[r2SCAN+rVV10] O-precovered Ru(0001) (0.25 ML, hcp sites, 2×2), I atom (bonded to Ti, and to Ru of the surface) of intact adsorbed TiI4, 0.99 nm⁻² coverage (remark: partly dissociated, with a bond stretched by over 18%; at best metastable, as a reacted form is lower; a bond of the surface opens): bond length I-Ti = 2.77 Å, bond length I-Ru (to the surface) = 2.70 Å, height above the adsorbate-free surface's top heavy atom = 1.5 Å
[r2SCAN+rVV10] α-Al2O3 (0001) (hydroxylated, bridging OH: 15.3 nm⁻²), I atom (bonded to Ti; accepting 2 H bonds from O; one of 4 alike) of intact adsorbed TiI4, 0.73 nm⁻² coverage: bond length I-Ti = 2.84 Å, shortest hydrogen-bond length from H to its acceptor (accepted from O) = 2.60 Å, height above the adsorbate-free surface's top heavy atom = 2.9 Å